DFT results

C30H25BBr3N6Tl (R3, #146); r2SCAN+rVV10; average QTAIM charge of Tl: 0.72 e; average QTAIM charge of B: 2.19 e; average QTAIM charge of C: 0.07 e; average QTAIM charge of N: -0.91 e; average QTAIM charge of H: 0.03 e; average QTAIM charge of Br: -0.07 e
Al2Co7La3 (R-3m, #166); DFT-r2SCAN; average QTAIM charge of La: 1.18 e; average QTAIM charge of Co: -0.86 e; average QTAIM charge of Al: 1.23 e
Ni2Pd3Ti3 (Immm, #71); DFT-r2SCAN; average QTAIM charge of Ti: 1.39 e; average QTAIM charge of Ni: -0.47 e; average QTAIM charge of Pd: -1.08 e
MgNpPd6 (P4/mmm, #123); DFT-r2SCAN; average QTAIM charge of Np: 1.53 e; average QTAIM charge of Mg: 1.61 e; average QTAIM charge of Pd: -0.52 e
Pt2Si2Y (Fmmm, #69); DFT-r2SCAN; average QTAIM charge of Y: 1.79 e; average QTAIM charge of Pt: -1.36 e; average QTAIM charge of Si: 0.47 e
GaO6TiV2 (R3, #146); r2SCAN+U; average QTAIM charge of Ga: 1.99 e; average QTAIM charge of Ti: 2.30 e; average QTAIM charge of V: 1.80 e; average QTAIM charge of O: -1.32 e
Mo2Pd3Pt2 (C2/m, #12); DFT-r2SCAN; average QTAIM charge of Mo: 0.93 e; average QTAIM charge of Pd: -0.22 e; average QTAIM charge of Pt: -0.60 e
PdRh3Zr4 (Pm, #6); DFT-r2SCAN; average QTAIM charge of Zr: 1.59 e; average QTAIM charge of Rh: -1.63 e; average QTAIM charge of Pd: -1.46 e
Pd2Sc6Si (P-62m, #189); DFT-r2SCAN; average QTAIM charge of Sc: 1.33 e; average QTAIM charge of Pd: -2.53 e; average QTAIM charge of Si: -2.94 e
FeV3 (Fm-3m, #225); DFT-r2SCAN; average QTAIM charge of V: 0.41 e; average QTAIM charge of Fe: -1.23 e
PdTiZr2 (P4/mmm, #123); DFT-r2SCAN; average QTAIM charge of Zr: 0.69 e; average QTAIM charge of Ti: 0.23 e; average QTAIM charge of Pd: -1.61 e
MnTe5Zn4 (Cm, #8); r2SCAN+rVV10; average QTAIM charge of Zn: 0.60 e; average QTAIM charge of Mn: 0.96 e; average QTAIM charge of Te: -0.67 e
Sc3Sb2 (Pnma); DFT-r2SCAN; average QTAIM charge of Sc: 1.32 e; average QTAIM charge of Sb: -1.99 e
Si3Sr2Zn2 (Cmcm, #63); DFT-r2SCAN; average QTAIM charge of Sr: 1.31 e; average QTAIM charge of Zn: 0.03 e; average QTAIM charge of Si: -0.89 e
Na3NiO3 (P-1, #2); r2SCAN+U; average QTAIM charge of Na: 0.86 e; average QTAIM charge of Ni: 1.35 e; average QTAIM charge of O: -1.31 e
Ga4PdPt2Sr (R-3m, #166); DFT-r2SCAN; average QTAIM charge of Sr: 1.39 e; average QTAIM charge of Pd: -0.43 e; average QTAIM charge of Pt: -1.23 e; average QTAIM charge of Ga: 0.37 e